## strontium-doped tetragonal Hf0.5Zr0.5O2 (space group P42/nmc) with Sr on 6.25% of its cation sites and compensating vacancies on 3.12% of its O sites, zero stress, one Hf15Zr15Sr2O62 special quasirandom structure (SQS)
HSE06 hybrid DFT results
remark: not checked against measurements; the tetragonal cell is distorted, and is tetragonal only on average
computed bandgap energy (counting any defect levels): 5.62 eV